DFT results

[ωB97M-V//ωB97X-D3(BJ)] gaseous CH3C(O)CHC(CF2)OH (remark: not checked against measurements): adiabatic IE = 7.98 eV